Calculated properties

| Crystal | Symmetry | Case | Theory | Remark | Result |
|---|---|---|---|---|---|
| Sr2ZnIn3 | Cm | cell parameters taken from Sr2MgIn3 | optB88-vdW | - | DOS near E_F (about ±0.2 eV) 0.387 states/eV per atom |
| Ta2Al | Cmcm | - | HSE | - | DOS near E_F (about ±0.2 eV) 0.483 states/eV per atom |
| ZrNbVW | F-43m | - | LDA | - | calculated band gap 0.0 eV |
| Zn2SnGeSb4 | I-4 | - | SevenNet-l3i5 (machine-learned potential) | - | formation enthalpy 0.0 eV/atom |
| cubic ReO3 | Pm-3m | at 3 GPa | WC | - | DOS near E_F (about ±0.2 eV) 0.209 states/eV per atom; Fermi velocity averaged over the Fermi surface 9.069 10⁵ m/s |
| MgHfCuZn | F-43m | - | GGA-PBEsol | - | second-order elastic constant C44 77.76 GPa; directionally averaged bare plasma frequency 5.394 eV; direction-averaged ρλ 11.44 10⁻¹⁶ Ω m²; polycrystalline Poisson's ratio ν (Hill average) 0.279; polycrystalline longitudinal elastic wave velocity v_l 4.569 km s⁻¹; aggregate shear-wave velocity V_S 2.531 km s⁻¹ |
| CdGa2O4 | P-42m | - | GGA-PBEsol | doubtful: two programs disagree under PBEsol | optical birefringence (extraordinary minus ordinary) -0.031 |
| Pd7Pb | I4/mmm | - | GFN1-xTB (tight binding) | - | bulk modulus B 143 GPa |
| PbGe5 | P-4m2 | - | GGA-PBEsol | - | volume per atom 26 Å3/atom |
| Ca2IrInN | P4/mmm | - | optB86b-vdW | doubtful: it includes the strain energy of another functional's geometry | formation enthalpy -0.6 eV/atom |
| chalcopyrite CuGaTe2 | I-42d | +0.75% strain applied along the [001] axis | HSE | - | volume per atom 28 Å3/atom |
| WPtAg | P4/nmm | +2.4% biaxial strain in the (001) plane | r²SCAN | - | lowest q = 0 optical phonon frequency ν_opt (minus sign if imaginary) 17.24 cm^-1 |